DFT results

formula  space group  system  theory  remark  substitution energy [eV]
tetragonal Fe2La2GeSi  P4mm  point defect Sn_Si, 1 in every 4 substituted  DFT-HSE06  doubtful: it includes the strain energy of another functional's geometry  0.97
trigonal In3Pt2  P-3m1  point defect Mg_In (6-fold site), 1 in every 18 substituted  DFT-PBEsol  doubtful  -0.78
Ga3Al3B2P8  R3m  As substituting for P (site 1 of 8), 1 in 24  DFT-PBEsol  -  0.11
monoclinic Pt8Ba2As  Cm  point defect Sr_Ba, 1 in every 6 substituted  rev-vdW-DF2  doubtful: it includes the strain energy of another functional's geometry  -0.16
monoclinic Sc3AsS2  C2/m  point defect Ge_As, 1 in every 5 substituted  WC  doubtful: it includes the strain energy of another functional's geometry  1.01
cubic Fe3O4  Fd-3m  point defect Mo_Fe (4-fold site), 1 in every 12 substituted  DFT-HSE06  doubtful: it includes the strain energy of another functional's geometry  -5.64
trigonal SnMo2S6  P3m1  point defect Fe_Mo (site 1 of 2), 1 in every 8 substituted  vdW-DF2  doubtful  2.48
NaCl-type ThGe  -  point defect In_Ge, 1 in every 16 substituted  DFT-PBEsol  -  1.75
trigonal SnZrS2Se2  P3m1  point defect Sb_S (next to 3 Zr), 1 in every 8 substituted  r2SCAN+D3(BJ)  -  3.27
monoclinic TaTi3C  C2/m  point defect N_C, 1 in every 6 substituted  DFT-PBEsol  -  -2.32
orthorhombic Cd2GeAs4  Pnma  point defect Pb_Ge, 1 in every 4 substituted  DFT-PBEsol  -  0.74
gray tin (Sn)  -  point defect Rh_Sn, 1 in every 32 substituted  SOGGA  -  1.10
CrIr7  Fm-3m  Co substituting for Cr, 1 in 4  DFT-r2SCAN  doubtful: the cells may be in different spin or electronic states, so their differences needn't come from the stated change  1.10
trigonal Al2Co2Si  P-3m1  point defect In_Al, 1 in every 12 substituted  DFT (LDA)  doubtful: it includes the strain energy of another functional's geometry  1.27
D022 TaAl3  I4/mmm  Pt substituting for Al (site 2 of 2), 1 in 27  optB86b-vdW  doubtful: it includes the strain energy of another functional's geometry  -0.92
tetragonal ZrCo2Si2  I4/mmm  point defect W_Zr, 1 in every 5 substituted  MACE-MPA-0 (machine-learned potential)  -  3.42
rhombohedral SnAuMg4  R-3m  point defect Zn_Mg (10-fold site), 1 in every 16 substituted  DFT-PBEsol  -  0.49
trigonal Ni7Fe2  P-31m  point defect Co_Ni (next to 6 Fe and 6 Ni), 1 in every 21 substituted  DFT-HSE06  doubtful: the cells may be in different spin or electronic states, so their differences needn't come from the stated change  0.46
tetragonal NbTiGe  P4/nmm  point defect Mn_Ti, 1 in every 8 substituted  DFT-HSE06  -  2.01
tetragonal SrGe3  I4/mmm  point defect Ga_Ge (site 2 of 2), 1 in every 24 substituted  PET-OMAD-S (machine-learned potential)  -  -0.04
orthorhombic Sc4SbTe3  Cmmm  point defect Bi_Sb, 1 in every 4 substituted  BEEF-vdW  doubtful: it includes the strain energy of another functional's geometry  0.74
trigonal Mo2TiSi2C5  P3m1  point defect Ga_Si (site 1 of 2), 1 in every 8 substituted  PET-OMAD-S (machine-learned potential)  -  1.50
monoclinic GaY4AsS2  P2/m  point defect Cl_S (site 2 of 2), 1 in every 8 substituted  DFT-r2SCAN  -  1.15
monoclinic PdYGe2  C2/m  point defect Au_Pd, 1 in every 8 substituted  DFT-HSE06  doubtful: the cells may differ in a second way, such as a distortion that only some of them made, so their differences needn't come from the stated change  1.18